Computed values

clean W(110), Mo(CO)6 adsorbed on a full inhibitor layer of isopropanol (bound by iPrOH → C3H7O* + ½ H2; 4.0 per nm²), less one molecule per cell,, 1.48 nm² cell
functional: r²SCAN+rVV10
remark: not checked against measurements; it binds more strongly between the inhibitors
molecular adsorption energy (negative if bound): -0.45 eV

the gas-phase dissociative ionization e⁻ + Hf(vinyl)(OMe)3 → Hf(vinyl)(OMe)2⁺ + OCH3 + 2 e⁻
functional: PBE0-D3(BJ)//ωB97X-D3(BJ)
remark: not checked against measurements
Eth (thermochemical, 0 K): 10.80 eV

the gas-phase dissociative ionization e⁻ + SiH3(NSi2H6) → SiH2(NSi2H6)⁺ + H + 2 e⁻
functional: B2GP-PLYP-D3(BJ)//ωB97X-D3(BJ)
remark: not checked against measurements
Eth (thermochemical, 0 K): 10.31 eV

rock-salt NbC
functional: r²SCAN+rVV10//rev-vdW-DF2
remark: not checked against measurements
ΔfH at T = 298 K within the harmonic approximation: -0.696 eV atom⁻¹

product adduct in the gas-phase ligand-exchange reaction of SnCl4 with Al(C2H5)3 to give Sn(C2H5)Cl3 and Al(C2H5)2Cl, singlet
functional: r²SCAN-D4//ωB97X-D3(BJ)
remark: not checked against measurements
ΔH_298 with respect to the isolated reactants: -176.0 kJ/mol

SiO2 on Si3N4, N atom (bonded to 3 Si at 1.70 to 1.79 Å; 3.4 Å from the defect's centre; 3.7 Å into the amorphous Si3N4 from the interface) at a Si dangling bond (backed by two N and one O) (charge 0; spin moment 1 μB; 0.7 Å into the amorphous Si3N4 from the interface) in a stack
functional: PBEsol ΔSCF on HSE06 geometries
remark: atoms' shifts narrowly missed their lab check; one small model of the interface
nitrogen 1s chemical shift excluding final-state screening, referred to the average photoemission line inside the amorphous Si3N4 film without the defect: 0.25 eV
core-hole relaxation contribution to the N 1s chemical shift vs. the defect-free a-Si3N4 interior average: 0.07 eV

NiAl (CsCl structure) Σ3 (112)[1-10] STGB containing Ta substituted for Al, 1.24 solute atoms per nm²
functional: r²SCAN + Landauer transport
remark: this method missed its lab check on pure metals' clean boundaries; may not be converged
impurity-induced excess boundary resistance (resistance × area): 0.188 fΩ m²
AR: 0.479 fΩ m²
⟨R⟩, average electron reflection probability: 33.4 %
Landauer conductance per unit area: 0.6975 ×10¹⁵ S/m²

hydrogenated amorphous silicon carbide (SiC:H) with 42% H (modelled as Si40C44H60), one CO molecule, at one cell's bottleneck, centred 1.23 Å from the nearest atom of the undisturbed glass, closest contact C to H 1.87 Å
functional: rev-vdW-DF2 on r²SCAN+rVV10 geometries
remark: not checked against measurements; the glass is a bond-switching model; for the intact gas, which may also react with the glass
Ea for permeation (highest transition state on the easiest route through the glass vs. the free gas): 0.96 eV
migration energy Em (deepest site to the peak of the lowest-barrier path across the glass): 1.16 eV

gaseous CFBrI2, name: bromofluorodiiodomethane
functional: binary-encounter-Bethe (BEB) theory on Hartree-Fock orbitals with an ωB97M-V threshold
remark: not checked against measurements
kiz (Maxwellian, Te = 2 eV): 6.2e-16 m³/s
kiz (Maxwellian, Te = 3 eV): 4.7e-15 m³/s
kiz (Maxwellian, Te = 5 eV): 2.8e-14 m³/s
kiz (Maxwellian, Te = 10 eV): 1.3e-13 m³/s

hexagonal CaNi2Si [P6_3/mmc, no. 194]
functional: PBEsol + Boltzmann transport
remark: the same calculation in r2SCAN missed its lab check
electron mean free path in the a direction at 295 K, as the ρλ product over the electron-phonon resistivity: 8.88 nm
electron mean free path λ along c at 295 K, from the ρλ product and the phonon-limited resistivity: 7.44 nm
a-axis electron mean free path at 295 K (current-weighted average): 9.38 nm
c-axis electron mean free path at 295 K (current-weighted average): 9.54 nm

Si3N4 on the polar faces of Al0.25Ga0.75N, N atom (bonded to 2 Si at 1.73 Å and 1 Ga at 1.91 Å; 3.7 Å from the defect's centre; 1.2 Å into the amorphous Si3N4 from the interface at the metal face (0001) of Al0.25Ga0.75N) at interstitial H (charge -1; 0.9 Å into the amorphous Si3N4 from the interface at the metal face (0001) of Al0.25Ga0.75N) in a stack
functional: HSE06 ΔSCF
remark: atoms' shifts narrowly missed their lab check; one small model of the interface; a bond of the stack has broken
N 1s CLS vs. the same atom with the defect absent: -0.19 eV

FSG (SiOF) with 7 at.% F (modeled as Si36F8O68), reaction Si-F + H2O → Si-OH + HF of one molecule with one Si-F bond, at one 1.58 Å bond picked as typical, with the attacked Si bonded to F at 1.58, O at 1.60, O at 1.60 and O at 1.63 Å, and the leaving F to 1 Si, in the product
functional: r²SCAN+rVV10
remark: the glass is a bond-switching model
Si–O distance (attacked atom to the molecule's O): 1.61 angstrom

the gas-phase dissociative electron attachment e⁻ + NiHBr → NiH + Br⁻
functional: B2GP-PLYP-D3(BJ)//ωB97X-D3(BJ)
remark: not checked against measurements; spin-contaminated
Eth (thermochemical, 0 K): -0.01 eV

amorphous Al2O3 surface with an OH density of 7.2 nm⁻², Hf(NO3)4 adsorbed, 1.11 nm² cell
functional: HSE06-D3(BJ)//r²SCAN+rVV10
remark: not checked against measurements; includes a surface proton's move; one patch of a glass that a learned potential made; the slab has a lower form
molecular adsorption energy (negative if bound): -2.30 eV

H-covered Si(001)-2×1, reaction PH3(g) + H* → PH2* + H2(g) (exchange with a surface group; the two bonds swap partners) at a surface Ge atom next to Ge, 2.36 nm² cell
functional: transition-state theory on HSE06-D3(BJ)//r²SCAN+rVV10
remark: not checked against measurements
decadic logarithm of the rate per available site in 1/s, from the gas phase over the barrier, at 1 Torr and 400 °C: -11.0
decadic logarithm of the rate per available site in 1/s, from the gas phase over the barrier, at 1 Torr and 600 °C: -7.7
decadic logarithm of the rate per available site in 1/s, from the gas phase over the barrier, at 1 Torr and 800 °C: -5.6
decadic logarithm of the rate per available site in 1/s, from the gas phase over the barrier, at 1 Torr and 1000 °C: -4.1
log10 k (s⁻¹) for barrier crossing from the adsorbed state, 400 °C: -3.7
log10 k (s⁻¹) for barrier crossing from the adsorbed state, 600 °C: -0.1

peroxide-type STH defect (q = +2) in a-InGaZnO4 (3 K/ps quench), on atoms within a few Å of an O site at the top of the valence band, originally bonded to Ga at 1.82 Å, Zn at 1.89 Å, Zn at 1.90 Å
functional: r2SCAN meta-GGA
remark: a learned potential made the glass; not checked against measurements, and a related check on crystals missed; one site in one model
E_CBM - E(0/2+): 1.55 eV
E(0/2+) - E_VBM: 0.01 eV

the reaction Ni(dmap)* → Ni(CH3N(CH3)CHCH(CH3)O)* + H* on Si-terminated NiSi2(111), dmap: 1-dimethylamino-2-propoxide
functional: harmonic transition-state theory on RPBE//rev-vdW-DF2
remark: the barrier may be too low, as DFT didn't follow the whole path
log10 kf(200 °C) in s⁻¹: -3.5
log10 kf(300 °C) in s⁻¹: -0.5
log10 kf(400 °C) in s⁻¹: 1.7
log₁₀(k_−1/s⁻¹), reverse step, per site with θ = 1 for each reacting adsorbate, T = 300 °C: 3.6

baddeleyite-type HfO2, Mo interstitial (Mo_i), net spin 1 μB at charge -1 and 0 μB at charge -2
functional: r2SCAN meta-GGA
remark: this method missed its lab check
E(2-/-) - E_VBM: 4.47 eV
E_CBM - E(2-/-): 0.12 eV

polar Pca2₁ Hf0.5Zr0.5O2 containing Ca on 3.12% of cation sites together with compensating O-site vacancies on 1.56% of O sites, clamped to the polar phase's (001) plane at +3% biaxial strain, in its own lowest orientation, one quasi-random Zr16Hf15CaO63 cell
functional: r2SCAN meta-GGA
remark: not checked against measurements
shortest cell edge in the pseudocubic setting: 4.978 angstrom
median of the three pseudocubic lattice parameters: 5.207 angstrom
longest pseudocubic lattice parameter: 5.427 angstrom

reaction Ru(cyclo[C(C(CH3)2)CHCHC(CH3)CHCH])* → Ru* + cyclo[C(C(CH3)2)CHCHC(CH3)CHCH]* on Ru(10-11)
functional: harmonic transition-state theory on RPBE//rev-vdW-DF2
log10 kf(200 °C) in s⁻¹: -2.6
log10 kf(300 °C) in s⁻¹: 0.0
log10 kf(400 °C) in s⁻¹: 1.8
log₁₀(k_−1/s⁻¹), reverse step, per site with θ = 1 for each reacting adsorbate, T = 300 °C: -1.0

Cl at the Σ7 (321)[-111] symmetric tilt grain boundary in fcc Ir, substituting for Ir, 3.62 solute atoms per nm²
functional: PBEsol with spin–orbit coupling + Landauer transport
remark: the same calculation in r2SCAN missed its lab check on pure metals' clean boundaries; the solute changed the boundary's structure; may not be converged
impurity-induced excess boundary resistance (resistance × area): 0.012 fΩ m²
AR: 0.755 fΩ m²
⟨R⟩, average electron reflection probability: 59.1 %
Landauer conductance per unit area: 0.7822 ×10¹⁵ S/m²

cubic In2O3, vacancy–Mg defect pair (V_In–Mg_In), charge -1, spin 1/2, on the In site with 6 O at a mean 2.18 Å and the In site with 6 O at a mean 2.19 Å, about C1 symmetry, nucleus: O with 1 O at 1.31 Å and 2 In at 2.42 to 2.49 Å, 1.31 Å from the atom with the most spin
functional: HSE06 hybrid DFT
¹⁷O HFC principal value Aii (lowest in magnitude): 29.4 MHz
intermediate-magnitude principal value of the ¹⁷O hyperfine tensor: 34.8 MHz
oxygen-17 hyperfine interaction tensor eigenvalue farthest from zero: -203 MHz
core contribution to the ¹⁷O Fermi contact term: 65.2 MHz

Sn-doped 4H-SiC (P6₃mc, 1.3×10²¹ cm⁻³, 2.78% of Si sites substituted), periodic array of neutral dopants, site beside 4 C (hexagonal), at the undoped r2SCAN lattice, site symmetry 3m, no spin-orbit coupling
functional: r2SCAN meta-GGA
remark: not checked against measurements; another form is close in energy, and other methods may prefer it
shift of the lowest split CBM level upon doping: 0.004 eV
Bloch spectral weight of the lowest-lying level of the split CB edge: 91 %
energy shift on doping of the second-lowest component of the split conduction band minimum: 0.179 eV
spectral weight of the second-lowest sublevel of the split CBM: 7 %

gas-phase ion-pair formation e⁻ + SiCl3(NHMe) → SiCl3⁻ + NHMe⁺ (rearranged) + e⁻
functional: CCSD(T)//ωB97X-D3(BJ)
remark: not checked against measurements
Eth (thermochemical, 0 K): 7.54 eV